DFT results

Task: estimate the r2SCAN+rVV10 result for single In atom on freestanding 1T-SnS2 monolayer with one S vacancy in the top S layer (remark: this method missed its lab check).
Answer: binding energy (at its deepest site, against the free atom, positive if bound) 2.70 eV, energy relative to the free atom (at the transition state for passing through) -0.52 eV, energy relative to bulk In (at its deepest site) -0.06 eV, energy relative to bulk In (at the transition state for passing through) 2.13 eV, energy relative to an adatom on the pristine sheet (at its deepest site) -0.42 eV and energy relative to an adatom on the pristine sheet (at the transition state for passing through) 1.76 eV

Task: estimate the harmonic transition-state theory on optB88-vdW//rev-vdW-DF2 result for acac(ads) + HCOOH(ads) → Hacac(ads) + HCOO(ads) on Ru(0001) (Hacac: acetylacetone (enol), acac: acetylacetonate) (remark: the same calculation in rev-vdW-DF2 missed its lab check on barriers).
Answer: log10 of the forward rate constant in s⁻¹ (200 °C, per site at unit coverages) 12.7, log10 of the forward rate constant in s⁻¹ (300 °C, per site at unit coverages) 12.6, log10 of the forward rate constant in s⁻¹ (400 °C, per site at unit coverages) 12.6 and log10 of the backward rate constant in s⁻¹ (300 °C, per site at unit coverages) 8.8

Q: What does rev-vdW-DF2 give for the band of the C-C stretch of CH bonded to two C and Hf (mixed with the bend of CH bonded to two C and Hf; the highest in wavenumber of 4 such; one mode per cell) at the reacting site after the step O-H* + Hf(MeCp)2Me(OMe) → O-Hf(MeCp)2(OMe)* + CH4 on hydroxylated α-Al2O3(0001) surface with 15.3 bridging OH groups per nm² (lateral cell size 1.4 nm²) (remark: such values missed their lab check in r2SCAN+rVV10; the product may have lower forms)?
A: The harmonic wavenumber is 1489 cm-1.

Task: estimate the optB88-vdW//rev-vdW-DF2 result for *MoF4 → *MoF3 + *F on Mo3Si(110) (Si-terminated) (remark: the same calculation in rev-vdW-DF2 missed its lab check; a bond is so stretched that an adsorbate may be little more than its pieces).
Answer: activation barrier from the adsorbed reactant 0.13 eV

Task: estimate the PBEsol on HSE06 geometries result for Al on Ga's site next to interstitial O in β-Ga2O3 (C2/m) (charge -1, spin 1/2, on the Ga site with 6 O at a mean 2.00 Å, about C1 symmetry, nucleus: Ga with 5 O at 1.86 to 1.99 Å, 1.99 Å from the atom with the most spin) (remark: this charge is never the stable one).
Answer: quadrupole coupling eQVzz/h of ⁶⁹Ga -15.7 MHz and net spin on the atom (in its Voronoi cell) -0.007 electrons

Q: What does HSE give for threefold-coordinated Si atom bonded to two N and one O, close to the Si4O5N2/Si(001) interface (1.9 Å into the amorphous Si4O5N2 from interface 1, total charge 0, reaction: Si-H + H2O → Si-OH + H2) (remark: one path at one site in one model; not checked against measurements)?
A: The energy of the initial state relative to the neutral passivated site alone and H2O in the gas is -0.22 eV, the energy of the transition state relative to the neutral passivated site alone and H2O in the gas is 1.69 eV and the energy of the final state relative to the neutral passivated site alone and H2O in the gas is -0.73 eV.

Task: estimate the optB88-vdW//rev-vdW-DF2 result for the reaction SiFI3* → SiI3* + F* on Si-terminated tetragonal MoSi2(112) (remark: the same calculation in rev-vdW-DF2 missed its lab check; the path may rise further; a lower path, on which other bonds change too, may exist; the barrier may be far too high, as the path may not begin at the reactant's lowest pose; only an estimate, as no saddle converged).
Answer: energy of the transition state relative to the gas-phase reactant -0.02 eV

Q: What does RPBE + transition-state theory with r2SCAN vibrations give for the Al vacancy on Al-terminated fluorite PtAl2(111) (ideal cut, lowest-energy termination) (remark: the same calculation in r2SCAN missed its lab check on pure metals' adatoms)?
A: The log10 of the defect's own diffusion coefficient in cm²/s at 300 °C is -9.3, the log10 of the surface mass-transport diffusivity δD in cm³/s at 100 °C (stoichiometric crystal) is -32.4, the log10 of the surface mass-transport diffusivity δD in cm³/s at 300 °C (stoichiometric crystal) is -24.2 and the log10 of the surface mass-transport diffusivity δD in cm³/s at 400 °C (stoichiometric crystal) is -21.9.